Q: What does DFT-r2SCAN give for Al1 Ge2 Pd8 [C2/m]?
A: The ratio of absorption cross-section to particle volume for a small sphere suspended in water at wavelengths of 400 to 700 nm is 19 μm²/μm³ and the ratio of absorption cross-section to particle volume for a small sphere suspended in water at wavelengths of 700 to 1350 nm is 5.9 μm²/μm³.

Task: estimate the r²SCAN+U result for O5 P1 W1 [C2/c].
Answer: shear modulus 59.9 GPa, elastic modulus 144 GPa, ν 0.20, mass per unit volume 5.67 g/cm³, bulk modulus 47.5 GPa and universal anisotropy index (5G_V/GR + KV/KR − 6) 5.4

Q: What does r²SCAN+rVV10 give for Ag3 Te4 Ti1 [P-43m]?
A: The C11 is 28.4 GPa, the C12 is 9.9 GPa and the C44 is 0.2 GPa.

Task: estimate the DFT-r2SCAN result for ZnInON [Pca21].
Answer: formation energy from the elements -0.83 eV atom⁻¹

Task: estimate the DFT-r2SCAN result for Mo1 Nb1 Ta1 V1 [Imm2].
Answer: average Bader charge of Ta 0.16 e, average Bader charge of Nb 0.22 e, average Bader charge of V 0.41 e and average Bader charge of Mo -0.79 e

Q: What does DFT-r2SCAN give for Al2 B2 Fe3 [P2/m]?
A: The C46 is 5.1 GPa.

Task: estimate the DFT-r2SCAN result for spinel MgTi2S4 [Fd-3m].
Answer: Ti magnetic moment 0.80 μ_B

Q: What does DFT-r2SCAN give for B1 Ba2 In1 Pd6 [R-3m]?
A: The worst-axis ρ0λ is 24.7 ×10⁻¹⁶ Ω m².

Q: What does DFT-r2SCAN give for La2AgAl7 [P4mm]?
A: The worst-axis ρ0λ is 58.2 ×10⁻¹⁶ Ω m².

Q: What does r²SCAN+rVV10 give for I6 K1 Na1 Pa1 [P-31c]?
A: The modulus of the sodium nuclear quadrupole coupling e²Qq/h is 0.052 MHz, the highest nuclear quadrupole resonance frequency of sodium is 0.026 MHz, the Vzz at the I nucleus is 12.6 ×10²¹ V/m², the EFG asymmetry parameter η at the I site is 0.54, the modulus of the iodine nuclear quadrupole coupling e²Qq/h is 209 MHz and the highest nuclear quadrupole resonance frequency of iodine is 59.7 MHz.

Task: estimate the DFT-HSE06 result for Bi1 Ca2 Ga1 P1 [P2_1/m].
Answer: calculated SOC-corrected band gap 0.00 eV

Q: What does r²SCAN+rVV10 give for CsErTa6Cl18 [P-31c]?
A: The conduction-band effective mass parallel to the ab plane is 13 m0 and the c-axis electron effective mass is 6.5 m0.

Task: estimate the r²SCAN+U+rVV10 result for Cl3 F1 Mn1 Tl2 [Immm].
Answer: hull distance 12 meV atom⁻¹, mass per unit volume 5.72 g/cm³ and SOC-corrected formation energy -1.592 eV atom⁻¹

Task: estimate the DFT-r2SCAN result for Nb3 O14 P1 Sr4 [P1].
Answer: electron mass parallel to the a-axis 0.94 m0 and electron effective mass perpendicular to the ac plane 42 m0

Task: estimate the DFT-HSE06 result for Ho1 N3 O9 [P2_1/c] (remark: 4f levels left out).
Answer: calculated energy gap 5.35 eV

Task: estimate the r²SCAN+U result for Cu2 Np1 O8 Ru1 [Cmmm].
Answer: hull distance 32 meV atom⁻¹, mass per unit volume 7.35 g/cm³ and SOC-corrected formation energy -1.625 eV atom⁻¹

Task: estimate the r²SCAN shifted to the HSE06 gap result for H2 La2 Se1 Te1 [P-3m1].
Answer: n∞ 2.73, optical dielectric constant 7.47, n at 589 nm 2.97, birefringence Δn at long wavelengths 0.039, birefringence at 589 nm 0.046 and E_onset (direct absorption, α = 1/μm) 2.70 eV

Task: estimate the r²SCAN+U result for O6 Pa1 V3 [R3].
Answer: n(Pa 6d) per atom summed over filled states 1.6, normalized first moment of the occupied Pa 6d projected density of states about the VBM -5.86 eV, n(Pa 5f) per atom summed over filled states 1.6, normalized first moment of the occupied Pa 5f projected density of states about the VBM -3.65 eV, n(V 3d) per atom summed over filled states 3.3 and normalized first moment of the occupied V 3d projected density of states about the VBM -1.84 eV

Q: What does r²SCAN+rVV10 give for Rb2GeOSe2 [P-1]?
A: The volume per atom is 30.1 Å^3/atom.

Task: estimate the DFT-r2SCAN result for Ba5 I2 O12 [Pnma].
Answer: electron DOS effective mass 0.76 m0, conduction band effective density of states Nc at 300 K 1.7e+19 cm⁻³, energy separation to the next conduction band 0.02 eV, hole effective mass mh* 5.0 m0, density of states effective mass of holes 8.9 m0 and hole effective density of states (Nv) at 300 K 6.7e+20 cm⁻³

Q: What does r²SCAN+U+rVV10 give for TiBr2 [P-3m1]?
A: The electron DOS effective mass is 5.3 m0, the conduction band effective density of states Nc at 300 K is 3.1e+20 cm⁻³, the energy difference from the first conduction band to the next with the same spin is 0.66 eV, the hole effective mass mh* is 6.6 m0, the density of states effective mass of holes is 17 m0 and the hole effective density of states (Nv) at 300 K is 1.7e+21 cm⁻³.

Q: What does DFT-r2SCAN give for Au4 Cu3 Ga2 [C2/m]?
A: The ε′(633 nm) is -12 and the imaginary part of the dielectric constant at a wavelength of 633 nm is 9.8.

Q: What does DFT-HSE06 give for Am1 Fr1 Li1 O3 [Cmcm]?
A: The calculated Eg^dir is 1.58 eV.

Q: What does DFT-r2SCAN give for Ge2 Mg1 Ni1 [P4/nmm]?
A: The Fermi-level density of states is 0.30 per eV per atom.